Calculated properties

crystal, space group, case, functional, result, observed
Zr₆N₅, R3̄m, -, isotropic Eliashberg theory in r2SCAN, superconducting Tc within the isotropic approximation to Eliashberg theory 4.8 K, -
Sc₂ZrTiN₄, R3̄m, -, isotropic Eliashberg theory in r2SCAN, superconducting Tc within the isotropic approximation to Eliashberg theory 3.1 K, -
TmTa₅B₁₂, P6/mmm, -, isotropic Eliashberg theory in r2SCAN, superconducting Tc within the isotropic approximation to Eliashberg theory 2.4 K, -
Sc₂Hf₄C₇, I4/mmm, -, isotropic Eliashberg theory in PBEsol, superconducting Tc within the isotropic approximation to Eliashberg theory 0.1 K, -
Th3P4-type La₃S₄, -, -, isotropic Eliashberg theory in PBEsol, superconducting Tc within the isotropic approximation to Eliashberg theory 13.4 K, "superconducting temperature 8.3 K (single crystal, ambient pressure, sample with steepest pressure dependence)"
CsCu₂Au₃, P6/mmm, spin-orbit: if heavy, "Eliashberg theory (on r2SCAN's linear response, with PBEsol's spin-orbit correction)", "superconducting Tc within the isotropic approximation to Eliashberg theory 0.0 K; anisotropic Migdal–Eliashberg critical temperature Tc (r²SCAN, SOC-corrected where applicable) 0.0 K; λe-ph 0.30; r2SCAN logarithmically averaged phonon energy ħω_log, with the spin-orbit coupling correction if any 6.2 meV; linear specific heat coefficient γel (r2SCAN, incl. any SOC correction) 3.68 mJ/(mol K²); λ⟨ω²⟩ (r2SCAN, with any SOC correction) 27 meV²", -
Na5B6C6, P-31m, spin-orbit: if heavy, isotropic Eliashberg theory in r2SCAN, superconducting Tc within the isotropic approximation to Eliashberg theory 51.1 K, -
CuTe (copper monotelluride), P3̄m1, spin-orbit: if heavy, "Eliashberg theory (on r2SCAN's linear response, with PBEsol's spin-orbit correction)", "superconducting Tc within the isotropic approximation to Eliashberg theory 0.2 K; anisotropic Migdal–Eliashberg critical temperature Tc (r²SCAN, SOC-corrected where applicable) 0.3 K; λe-ph 0.43; r2SCAN logarithmically averaged phonon energy ħω_log, with the spin-orbit coupling correction if any 8.3 meV; linear specific heat coefficient γel (r2SCAN, incl. any SOC correction) 3.60 mJ/(mol K²); intrinsic London penetration depth from r²SCAN, with any correction for spin-orbit coupling 56 nm", -
HfZrN₂, R3̄m, -, isotropic Eliashberg theory in r2SCAN, superconducting Tc within the isotropic approximation to Eliashberg theory 12.7 K, -
Mg₆B₂N, P6̄m2, spin-orbit: if heavy, isotropic Eliashberg theory in r2SCAN, superconducting Tc within the isotropic approximation to Eliashberg theory 0.0 K, -
Ir₂Si, Fm3̄m, -, isotropic Eliashberg theory in r2SCAN, superconducting Tc within the isotropic approximation to Eliashberg theory 1.4 K, -
TiV₂C₃, P3̄m1, -, isotropic Eliashberg theory in PBEsol, superconducting Tc within the isotropic approximation to Eliashberg theory 9.6 K, -
Sc₄Se₃S, Cmmm, spin-orbit: if heavy, isotropic Eliashberg theory in r2SCAN, superconducting Tc within the isotropic approximation to Eliashberg theory 1.6 K, -
GaAl₃, R3̄m, spin-orbit: if heavy, isotropic Eliashberg theory in r2SCAN, superconducting Tc within the isotropic approximation to Eliashberg theory 2.0 K, -
In2AsSe, P4/mmm, -, isotropic Eliashberg theory in r2SCAN, superconducting Tc within the isotropic approximation to Eliashberg theory 0.2 K, -
ScGeTe, P4/nmm, -, isotropic Eliashberg theory in r2SCAN, superconducting Tc within the isotropic approximation to Eliashberg theory 4.2 K, -